Calculated properties

According to DFT-r2SCAN, Pt₂AgZn₂ (P4/mbm, no. 127) has a DOS within ~0.2 eV of EF of 0.241 states/eV per atom.